Calculated properties

According to SevenNet-0 (machine-learned potential), Ni4ThYB4C2 (Cmmm, #65) has a volume of 11.3 Å³/atom. According to bond-order (force field), ZnCdTe2 (I-42d) has a volume of 30.5 Å³/atom.